* amorphous In-Ga-Zn oxide (In:Ga:Zn = 3:2:1), Ga atom (bonded to 4 O at 1.82 to 1.88 Å), defect-free, quenched sample 1: r2SCAN with semicore states (remark: such values missed their lab check; a learned potential made the glass) ⁷¹Ga QCC (C_Q) -20.5 MHz
* InGaZnO$_4$ with an amorphous structure, Ga atom (neighbours O at 1.88, 1.91 and 1.96 Å; H at 1.67 and 1.77 Å; nearest metal Zn at 3.04 Å; 1.67 Å from the defect) at an O vacancy holding two H (charge 0; as two H on metals; the missing O was bonded to 3 In and 1 Ga; nearest metals Ga at 1.7 Å, In at 2.1 Å, In at 2.3 Å, In at 2.6 Å and Zn at 3.4 Å): LAK on r2SCAN geometries (remark: such values missed their lab check; a learned potential made the glass) ⁷¹Ga QCC (C_Q) 19.4 MHz, quadrupolar asymmetry 0.39